DFT results

Within r²SCAN, CaInF6 (space group #225) is found to have a magnetic moment of 0.12 μ_B/atom. KPu2Cl7 (space group #65) was studied in r²SCAN+U, where its Pu–Cl nearest-neighbor distance equals 2.72 Å and its K–Cl nearest-neighbor distance equals 3.70 Å. Within r²SCAN, Sc11Ir4Al9 (space group #65) is found to have a CIE L* of 77, an a* coordinate in CIELAB color space of 1, a CIELAB yellow-blue coordinate b* of 0.00 and a CIELAB chroma C* of 1. Within r²SCAN, Sr3B2S6 (space group #15) is found to have an electron effective mass at 2° from the normal to the bc plane of 1.2 m₀, a conduction-band effective mass along b of 1.5 m₀ and an electron effective mass in a direction tilted 2 degrees from the c axis of 6.2 m₀. Ba3LuYS6 (space group R-3c) was studied in r²SCAN+rVV10, where its occupation n_5p per Ba atom equals 6.0, its mean energy of the filled barium 5p states measured from the valence band edge equals -11.82 eV, its occupation n_5d per Lu atom equals 2.1, its occupation n_4f per Lu atom equals 14, its mean energy of the filled lutetium 4f states measured from the valence band edge equals -3.21 eV and its occupation n_4d per Y atom equals 1.8. Co2RhTa4Se12 (space group #12) was studied in r²SCAN+rVV10, where its EFG V_zz (Co) equals -5.23 ×10²¹ V/m², its asymmetry parameter of the electric field gradient at Co equals 0.49, its Co quadrupolar coupling constant C_Q (absolute value) equals 53.1 MHz, its Co NQR frequency ν_NQR (highest line) equals 11.1 MHz, its EFG V_zz (Rh) equals 8.94 ×10²¹ V/m² and its asymmetry parameter of the electric field gradient at Rh equals 0.80. Within r²SCAN, La2TiNbN5 (space group #36) is found to have a bulk modulus −V(∂P/∂V) of 98.5 GPa. Sr2PaS4 (space group #55) was studied in r²SCAN+rVV10, where its volume per atom equals 26.9 A^3/atom. Within HSE06, Tl3NpF8 (space group #221) is found to have a calculated band gap of 2.14 eV. Within r²SCAN + spin-orbit coupling, LiYAs2O7 (space group #5) is found to have a r²SCAN bandgap including SOC of 4.58 eV. Within r²SCAN+rVV10, C6H3KN2O4 (space group #9) is found to have a bulk modulus B_0 of 32 GPa. Cu3AmTe3 (space group R-3) was studied in r²SCAN, where its N_3d(E_F) of Cu in states/(eV·Cu atom) equals 0.20, its N_6d(E_F) of Am in states/(eV·Am atom) equals 0.13, its N_5f(E_F) of Am in states/(eV·Am atom) equals 1.33, its N_5s(E_F) of Te in states/(eV·Te atom) equals 0.009 and its N_5p(E_F) of Te in states/(eV·Te atom) equals 0.41. Ca2GeP2 (space group #36) was studied in r²SCAN, where its density of states effective mass for electrons equals 0.87 m₀, its effective density of states in the conduction band at room temperature equals 2e+19 cm⁻³, its CB1–CB2 separation equals 0.00 eV, its m_h equals 0.31 m₀, its DOS effective mass m*_DOS (holes) equals 0.53 m₀ and its 300 K effective density of valence-band states N_V equals 9.6e+18 cm⁻³. Within HSE06, CsEuHgSe3 (space group #63) is found to have a calculated minimum direct band gap of 0.64 eV. InTe2 (space group #12) was studied in r²SCAN+rVV10, where its Pugh ratio (K/G) equals 2.23, its longitudinal speed of sound equals 2.63 km/s, its sound velocity v_T (shear mode) equals 1.40 km/s, its average sound velocity equals 1.56 km/s, its Debye temperature θ_D equals 145 K and its κ_ph,min equals 0.30 W/(m·K). Within r²SCAN, Sr2OsO6 (space group #14) is found to have a calculated minimum direct band gap of 1.52 eV and a calculated band gap including spin-orbit coupling of 1.41 eV.